Formula  Symmetry  Case  Method  Electron affinity [eV]
Co2Sn3Te3  R-3  (01-12)-oriented surface, outermost layer half a plane of Sn, subsurface 2 Te, from the bulk band edges  HSE06  3.9